PBEsol predicts that IrAlO₄ (No. 109) (external pressure of 5 GPa) has a reflectance at 589 nm of 24.01 %, a refractive index at 589 nm of 2.270, an extinction coefficient at 589 nm of 1.121, a refractive index at 193 nm of 2.408 and an extinction coefficient at 193 nm of 0.883.